crystal; space group; method; formation energy [eV per atom]
Ti1 Zn2; P3̄m1, No. 164; r2SCAN+SOC; -0.2
half-Heusler TiIrSb; F-43m; r2SCAN; -1.0